Computed values

Calculations on CaRh2Si2 [I4/mmm] with PBEsol yield a volume per atom of 16.3 Å^3/atom. With PBEsol+DMFT, we obtain for B substituting for C in Cs2MgFeC6N6 [Fm-3m] (1 in 12) a largest local d moment surviving at long times in the paramagnet of 0.955 μ_B and a largest instantaneous d-shell magnetic moment of 1.642 μ_B. Calculations on a neutral barium vacancy in BaCoSi [P4/nmm] (24-site supercell) with PBEsol yield an average outward movement of the atoms coordinating the defect site of -0.001 angstrom and a largest atomic shift in the host crystal of 0.059 angstrom. With DD-RSH-CAM, we obtain for half-Heusler HfRhAs a calculated widest DOS gap near the Fermi level EF of 0.978 eV and a calculated electronic gap between occupied and empty levels of 0.978 eV. Calculations on a neutral rhodium vacancy (12-fold site) in BaRh₆Ge₄ [P6̄m2] (33-atom simulation cell, with respect to the elemental phases) with SOGGA (remark: doubtful: it includes the strain energy of another functional's geometry) yield an energy of formation of 1.22 eV. Calculations on a neutral potassium vacancy in K₂NaInP₂ [C2/c] (24-atom simulation cell, with respect to the elemental phases) with HSE06 (remark: doubtful: it includes the strain energy of another functional's geometry) yield an energy of formation of 2.06 eV. Calculations on S substituting for P (site 4 of 6) in In6AlP6As [P1] (1 in 12) with r2SCAN yield a cell parameter a of 4.176 angstrom, a unit cell dimension b of 7.202 angstrom, a cell length c of 12.45 angstrom, a ⟨d⟩ from the doped site to its 4 NNs of 2.582 angstrom and a per-atom volume change ΔV/V0 of 0.920 %. With HSE12s, we obtain for a lead substitutional on tin in Sc₅Ga₂Sn [Fmmm] (sublattice concentration 1/4) a density of states within about 0.4 eV of the Fermi energy of 0.648 states/eV per atom. Calculations on Zr2PdSb3 [P-4m2] with HSE06 yield a density of states within about 0.4 eV of the Fermi energy of 0.391 states/eV per atom. With r2SCAN, we obtain for the (11-20) surface of Cs5CuSb2 [R-3m] (9.5 Å film) an electron affinity χ of 1.72 eV. With r2SCAN, we obtain for a scandium substitutional on titanium (site 3 of 3) in Ti₃CrAl₂C₂ [P3m1] (sublattice concentration 1/12) a cell parameter a of 3.013 angstrom, a cell length c of 13.47 angstrom, a ⟨d⟩ from the doped site to its 3 NNs of 2.217 angstrom and a per-atom volume change ΔV/V0 of 1.585 %. Calculations on the (110) face of Fe₅Pt₂PdNi₂ [Pmmm] (6.4 Å thick) with HSE06 (remark: doubtful: the cells may be in different spin or electronic states, so their differences needn't come from the stated change) yield a density of states within about 0.2 eV of the Fermi energy of 0.292 states/eV per atom, a DOS spin polarization near EF of -13.37 % and a largest atomic spin magnetic moment of 3.631 μ_B. Calculations on a lead substitutional on molybdenum in Mo₂C [P3̄1m] (sublattice concentration 1/18) with r2SCAN yield a substitution energy of 4.14 eV. With PBEsol, we obtain for NbPt₈ [I4/mmm] a density of states within about 0.4 eV of the Fermi energy of 0.802 states/eV per atom. Calculations on the (001) face of Ca₂AgGaN [P2₁/m] (22.1 Å thick) with HSE12s yield a calculated band-gap energy of 0.00 eV. Calculations on the (110) face of Y₃AgZn₂ [P4/mmm] (7.5 Å thick) with WC yield a work function φ of 2.76 eV. Calculations on N substituting for O (site 2 of 2) in a sheet of ScOI (1 in 8) with SCAN+rVV10 (remark: doubtful) yield a work function φ of 6.28 eV. With PET-OMat-S (machine-learned potential), we obtain for Cr3WMo2C6 [P3m1] an arithmetic mean of the Voigt and Reuss shear moduli of 248.7 GPa, a Hill-averaged Young's modulus of 602.8 GPa, a C11 of 624.1 GPa, a C12 of 164.2 GPa, a C13 of 193.0 GPa and a C33 of 818.0 GPa. Calculations on an indium substitutional on zirconium (15-fold site) in Mn5Si3-type Zr₅Si₃ (sublattice concentration 1/20) with PET-MAD-S 1.6 (machine-learned potential) yield a substitution energy of 1.58 eV. With optB88-vdW, we obtain for a neutral yttrium-on-magnesium antisite (next to 10 Mg and 2 Y) in Mg₁₄YSn [P6̄m2] (32-site supercell) a density of states within about 0.4 eV of the Fermi energy of 0.570 states/eV per atom. With r2SCAN, we obtain for ordered SrPb₂Te₀.₅Se₂.₅ [C2] (remark: doubtful) an average electron effective mass of 0.23 mₑ. With r2SCAN, we obtain for Co substituting for Cu (site 2 of 3) in AgCu7 [Fmmm] (1 in 28) a cell parameter a of 5.195 angstrom, a unit cell dimension b of 7.223 angstrom, a cell length c of 10.42 angstrom, a ⟨d⟩ from the doped site to its 12 NNs of 2.568 angstrom and a per-atom volume change ΔV/V0 of 0.105 %. Calculations on a neutral silver vacancy (next to 3 Ag and 9 Pt) in Pt₂Ag [P3] (36-site supercell) with r2SCAN yield a density of states within about 0.4 eV of the Fermi energy of 0.819 states/eV per atom. With PBEsol, we obtain for the neutral oxygen interstitial in ordered GeS₀.₅Te₀.₅ [Cc] (32-site supercell) a largest atomic shift in the host crystal of 1.663 angstrom. Calculations on Cu substituting for V (7-fold site) in V5Se4 [I4/m] (1 in 15) with PBEsol yield a density of states within about 0.4 eV of the Fermi energy of 0.689 states/eV per atom. Calculations on a (010) film of MnB4 (about 11 Å thick, with Al for the outermost B) with PBEsol yield a work function φ of 3.93 eV. Calculations on the (110) face of ordered Sr₀.₈Ca₀.₂O [I4/m] (5.6 Å thick) with r²SCAN+D4 yield an electron affinity χ of 1.03 eV. Calculations on the (010) face of SrZnO₂ [Pnma] (6.6 Å thick) with HSE12 yield a VBM depth below vacuum of 6.14 eV. With r²SCAN+rVV10, we obtain for the (101̄0) face of WRu₅ [P6̄2m] (16.3 Å thick) a density of states within about 0.2 eV of the Fermi energy of 0.994 states/eV per atom. With r²SCAN+D3(BJ), we obtain for Mg4AlGa3S10 [Cm] an average electron effective mass of 0.28 mₑ. With r²SCAN+SOC, we obtain for the (001) face of Ca₃Ir₂Zn₃ [Cmcm] (14.8 Å thick) a work function φ of 3.87 eV. With vdW-DF-cx, we obtain for Hg substituting for Au in Sr2Pt3AuSi4 [P-4m2] (1 in 4) (remark: doubtful: it includes the strain energy of another functional's geometry) a substitution energy of 0.04 eV.